Simulation summary

When the (10-11) face of PtAu2 [P-3m1, #164] (11.6 Å thick film) is calculated with DFT-PBEsol, the surface energy is 1.59 J m-2.